## Si, substitutional vanadium dopant, spin-polarized, total moment 1 μB at charge state 0 and 2 μB at charge state -1
HSE06 results
remark: the spin is unsure; such barriers missed their lab check, and real ones can be far lower
classical h⁺ capture barrier (CCD curve crossing, q$_{initial}$ = -1): 0.24 eV
hole capture barrier from Marcus theory (initial charge state -1): 0.23 eV

## amorphous SiO2 with 4.1 OH per nm², reaction O-H* + HfCl4 → O-HfCl3* + HCl (first ligand exchange), 1.45 nm² cell
r2SCAN+rVV10 results
remark: one patch of a glass that a learned potential made; the reference surface relaxed to a lower form
ZPE contribution to the surface reaction barrier E$_{a}$, referenced to the adsorbed reactant: -0.10 eV
zero-point vibrational energy (ZPVE) correction to the TS energy, relative to the separated reactants: -0.09 eV
ZPE(adsorbed state before reaction) − ZPE(separated reactants): 0.02 eV
ZPE(separated products) − ZPE(separated reactants): -0.09 eV

## amorphous InGaZnO4 of low density (5.24 g/cm³), Zn atom (bonded to 4 O at 1.85 to 2.16 Å), defect-free, quenched sample 7
LAK on r2SCAN geometries results
remark: such values missed their lab check; a learned potential made the glass; the sign means little, as η is near 1
⁶⁷Zn quadrupolar coupling constant C_Q: 28.4 MHz

## formation of CH$_{2}$* and O* from HCHO* on the Ru(0001) slab with EtCp preadsorbed at a surface density of 1.9 nm⁻², surface cell area 1.59 nm²
harmonic transition-state theory on RPBE//rev-vdW-DF2 results
log10(k$_{f}$/s⁻¹) at 200 °C: 0.1
log10(k$_{f}$/s⁻¹) at 300 °C: 2.4
log10(k$_{f}$/s⁻¹) at 400 °C: 4.1
log10 of the reverse rate coefficient in s⁻¹ per surface site at 300 °C, for unit coverages of the reacting species: -2.4

## baddeleyite-type HfO$_{2}$, $\mathrm{Ir_{Hf}}$ center
r2SCAN with HSE06 band edges results
remark: the carriers may be the host's own; a charge may not be stable
highest stable charge state: 3 e